Computed values

[rev-vdW-DF2 on r2SCAN+rVV10 geometries] amorphous Si4O5N2 network, one NH3 molecule, at one cell's bottleneck, in a ring of 7 Si, 3 N and 4 O atoms, centred 1.95 Å from the nearest atom of the undisturbed glass, closest contact H to O 2.32 Å (remark: not checked against measurements; a learned potential made the glass): E_TS − E_gas for permeation (TS: highest point of the easiest path through the glass, gas: free-gas reference state) = 0.66 eV, energy barrier for diffusion along the easiest path through the glass (highest point minus lowest-energy site) = 2.49 eV
[r2SCAN+rVV10] amorphous HfAl2O5, one N2 molecule, at one cell's bottleneck, in a ring of 4 Al, 1 Hf and 5 O atoms, centred 1.92 Å from the nearest atom of the undisturbed glass, closest contact N to Hf 2.29 Å (remark: not checked against measurements; a learned potential made the glass; for the intact gas, which may also react with the glass): E_TS − E_gas for permeation (TS: highest point of the easiest path through the glass, gas: free-gas reference state) = 4.20 eV, ΔZPE (permeation barrier) = 0.08 eV
[PBE0-D3(BJ) on r2SCAN+rVV10 geometries] amorphous Sc2O3 network, one Ar atom, at the bottleneck of one simulation cell, centered 2.05 Å from the nearest atom of the unperturbed glass, shortest guest–host contact Ar···O 2.46 Å (remark: not checked against measurements; a learned potential made the glass; bonds of the glass change; the gas only turns or shifts at the saddle; a lower path may be missing): E_TS − E_gas for permeation (TS: highest point of the easiest path through the glass, gas: free-gas reference state) = 4.56 eV, energy barrier for diffusion along the easiest path through the glass (highest point minus lowest-energy site) = 2.41 eV
[PBE0-D3(BJ) on r2SCAN+rVV10 geometries] amorphous La2Si2O7, one Ne atom, at one cell's bottleneck, centred 1.87 Å from the nearest atom of the undisturbed glass, closest contact Ne to O 2.37 Å (remark: not checked against measurements; a learned potential made the glass; bonds of the glass change; the gas only turns or shifts at the saddle; the top is approximate, as no saddle converged): E_TS − E_gas for permeation (TS: highest point of the easiest path through the glass, gas: free-gas reference state) = 1.65 eV
[r2SCAN+rVV10] amorphous Ga2O3, one N2 molecule, at one cell's bottleneck, in a ring of 6 Ga and 6 O atoms, centred 1.78 Å from the nearest atom of the undisturbed glass, closest contact N to O 2.30 Å (remark: not checked against measurements; a learned potential made the glass; bonds of the glass change; for the intact gas, which may also react with the glass; one of the path's saddles is unconfirmed, so the barrier may be too low; a lower path may be missing): E_TS − E_gas for permeation (TS: highest point of the easiest path through the glass, gas: free-gas reference state) = 4.03 eV, energy barrier for diffusion along the easiest path through the glass (highest point minus lowest-energy site) = 3.86 eV, ΔZPE (permeation barrier) = 0.06 eV
[rev-vdW-DF2 on r2SCAN+rVV10 geometries] amorphous CaMgSi2O6 network, one triplet O2 molecule, at the bottleneck of one simulation cell, centered 1.91 Å from the nearest atom of the unperturbed glass, shortest guest–host contact O···Mg 2.16 Å (remark: not checked against measurements; a learned potential made the glass; bonds of the glass change; the search can miss sites where the gas takes an electron or reacts; what the saddle joins is unconfirmed; one of the path's saddles is unconfirmed, so the barrier may be too low; the top is approximate, as no saddle converged): E_TS − E_gas for permeation (TS: highest point of the easiest path through the glass, gas: free-gas reference state) = 1.68 eV, energy barrier for diffusion along the easiest path through the glass (highest point minus lowest-energy site) = 1.63 eV
[rev-vdW-DF2 on r2SCAN+rVV10 geometries] standard-density a-SiO2 network prepared by the bond-switch technique, one Cl2 molecule, at one cell's bottleneck, in a ring of 8 Si and 8 O atoms, centred 2.41 Å from the nearest atom of the undisturbed glass, closest contact Cl to O 2.65 Å (remark: not checked against measurements; the glass is a bond-switching model): E_TS − E_gas for permeation (TS: highest point of the easiest path through the glass, gas: free-gas reference state) = 1.69 eV, energy barrier for diffusion along the easiest path through the glass (highest point minus lowest-energy site) = 1.86 eV
[r2SCAN on r2SCAN+rVV10 geometries] amorphous TiSi2O6 network, one HCl molecule, at one cell's bottleneck, in a ring of 1 Ti, 7 Si and 8 O atoms, centred 1.76 Å from the nearest atom of the undisturbed glass, closest contact H to O 1.69 Å (remark: not checked against measurements; a learned potential made the glass; bonds of the glass change; for the intact gas, which may also react with the glass; counted from a lower form of the glass): E_TS − E_gas for permeation (TS: highest point of the easiest path through the glass, gas: free-gas reference state) = 2.58 eV, energy barrier for diffusion along the easiest path through the glass (highest point minus lowest-energy site) = 2.56 eV
[r2SCAN+rVV10] hydrogenated amorphous silicon carbonitride (a-SiCN:H, 21 at.% H, Si46N32C26H28 cell), one Kr atom, at one cell's bottleneck, in a ring of 10 Si, 7 C and 3 N atoms, centred 1.73 Å from the nearest atom of the undisturbed glass, closest contact Kr to H 2.34 Å (remark: not checked against measurements; the glass is a bond-switching model): E_TS − E_gas for permeation (TS: highest point of the easiest path through the glass, gas: free-gas reference state) = 1.13 eV, ΔZPE (permeation barrier) = 0.01 eV
[rev-vdW-DF2 on r2SCAN+rVV10 geometries] amorphous GeO2 network, one H2O molecule, at the bottleneck of one simulation cell, centered 2.43 Å from the nearest atom of the unperturbed glass, shortest guest–host contact H···O 1.84 Å (remark: not checked against measurements; a learned potential made the glass; the gas only turns or shifts at the saddle; a lower path may be missing): E_TS − E_gas for permeation (TS: highest point of the easiest path through the glass, gas: free-gas reference state) = 0.18 eV, energy barrier for diffusion along the easiest path through the glass (highest point minus lowest-energy site) = 0.78 eV
[rev-vdW-DF2 on r2SCAN+rVV10 geometries] amorphous Y2O3 network, one H2 molecule, at one cell's bottleneck, in a ring of 5 Y and 5 O atoms, centred 1.3 Å from the nearest atom of the undisturbed glass, closest contact H to O 1.81 Å (remark: not checked against measurements; a learned potential made the glass; bonds of the glass change; for the intact gas, which may also react with the glass): E_TS − E_gas for permeation (TS: highest point of the easiest path through the glass, gas: free-gas reference state) = 1.59 eV, energy barrier for diffusion along the easiest path through the glass (highest point minus lowest-energy site) = 1.59 eV
[r2SCAN+rVV10] amorphous SnO2 network, one Kr atom, at one cell's bottleneck, in a ring of 5 Sn and 5 O atoms, centred 1.64 Å from the nearest atom of the undisturbed glass, closest contact Kr to O 2.59 Å (remark: not checked against measurements; a learned potential made the glass; bonds of the glass change): E_TS − E_gas for permeation (TS: highest point of the easiest path through the glass, gas: free-gas reference state) = 4.69 eV, energy barrier for diffusion along the easiest path through the glass (highest point minus lowest-energy site) = 3.13 eV, ΔZPE (permeation barrier) = 0.03 eV